First-principles data

the Al(CH₃)₂ adsorbate on the CoAl(110) slab with mixed Al–Co termination and a pre-existing Cl adlayer of 6.6 atoms/nm² (0.91 nm² cell) was studied in rev-vdW-DF2, where its length of the Al–C bond in the adsorbed state equals 1.95 Å and its length of the C–H bond in the adsorbed state equals 1.10 Å.